Computed values

r2SCAN+rVV10 predicts that CdZn₃P₈ in C2 has a magnetic moment of 0.00 μB/atom.
r2SCAN predicts that ZrWMo in Imma has a magnetic moment of 0.00 μB/atom.